First-principles data

formula & system & functional & remark & reaction energy with each species adsorbed separately [eV] \\
\hline
reaction Ru(dmpd)2* + O* → Ru(dmpd)* + CH3C(CH2)CHC(CH2)(CH3)O* on Ru(10-15) & dmpd: 2,4-dimethylpentadienyl & RPBE//rev-vdW-DF2 & this method puts whole depositions too far uphill & -0.90 \\